TiNi5Cu2 [I4/mmm], -1.6% biaxial strain in the (001) plane
functional: HSE
atomic volume: 11.1 A^3/atom

CaB<sub>2</sub>Se<sub>4</sub> [Cccm], constrained to the CaB<sub>2</sub>S<sub>4</sub> lattice
functional: DSH
computed E<sub>gap</sub>: 2.17 eV

Zr<sub>3</sub>AlC [Pm-3m], ε<sub>biax</sub> = +1% in the (001) plane
functional: N12
near-Fermi-level density of states (DOS, window half-width ≈ 0.2 eV): 0.437 states/eV per atom
elastic strain energy: 3.407 meV/atom
⟨σ<sub>∥</sub>⟩ (tension positive): 3.263 GPa

NdTe3 [Cmcm]
functional: r2SCAN+SOC
computed E<sub>gap</sub>: 0.00 eV

NbSnPtSe<sub>6</sub> [R3]
functional: r²SCAN
near-Fermi-level density of states (DOS, window half-width ≈ 0.2 eV): 0.396 states/eV per atom

Nb<sub>15</sub>V [Cmmm]
functional: MACE-MPA-0 (machine-learned potential)
atomic volume: 18.0 A^3/atom

WPd5Te [P4/mmm]
functional: MACE-MPA-0 (machine-learned potential)
C<sub>44</sub>: 58.16 GPa
ω<sub>max</sub>(Γ) of the simulation cell: 204.8 cm^-1
ν<sub>VRH</sub>: 0.329
longitudinal acoustic velocity (polycrystalline average): 4.105 km s⁻¹
transverse sound velocity v<sub>t</sub> of the polycrystalline aggregate: 2.075 km s⁻¹
elastic Debye temperature θ<sub>D</sub>: 267.5 K

NbTi<sub>2</sub>SSe<sub>5</sub> [P3m1]
functional: MGGAC
near-Fermi-level density of states (DOS, window half-width ≈ 0.2 eV): 0.387 states/eV per atom

Ru<sub>4</sub>Ir<sub>5</sub> [I4/mmm]
functional: SevenNet-l3i5 (machine-learned potential)
C<sub>44</sub>: 169.9 GPa
ν<sub>VRH</sub>: 0.342
longitudinal acoustic velocity (polycrystalline average): 5.385 km s⁻¹
transverse sound velocity v<sub>t</sub> of the polycrystalline aggregate: 2.640 km s⁻¹
elastic Debye temperature θ<sub>D</sub>: 364.3 K

ScPd<sub>6</sub>Si<sub>2</sub> [P-62m]
functional: HSE
near-Fermi-level density of states (DOS, window half-width ≈ 0.2 eV): 0.166 states/eV per atom

CdHfN2 [P3m1]
functional: GGA-PBEsol
formation energy per atom: -0.91 eV/atom

TiGa4 [Im-3m]
functional: GGA-PBEsol
near-Fermi-level density of states (DOS, window half-width ≈ 0.4 eV): 1.029 states/eV per atom